## GaSb:Se (F-43m, [Se] = 1.1×10²¹ cm⁻³, 6.25% of the Sb sublattice), non-SOC calculation, ordered array of charge-neutral dopants, undoped r2SCAN+rVV10 cell parameters
HSE06 on r²SCAN geometries results
remark: not checked against measurements
E(lowest split CBM level, doped) − E_CBM(undoped): -0.417 eV
fraction of conduction-band-edge spectral weight in the lowest of the split levels: 83 %
shift with doping of the next-to-lowest level of the split conduction band minimum (CBM): 0.722 eV
spectral weight of the second-lowest level formed by splitting of the conduction band edge Ec: 10 %

## 0.781 at.% Mg-substituted Ge (Fd-3m, impurity density 3.4×10²⁰ cm⁻³), neutral dopants in a periodic supercell, undoped r2SCAN lattice parameters, without SOC, CBM taken at L
r2SCAN results
remark: not checked against measurements
E(lowest split CBM level, doped) − E_CBM(undoped): 0.025 eV
fraction of conduction-band-edge spectral weight in the lowest of the split levels: 73 %
shift with doping of the next-to-lowest level of the split conduction band minimum (CBM): 0.116 eV
spectral weight of the second-lowest level formed by splitting of the conduction band edge Ec: 17 %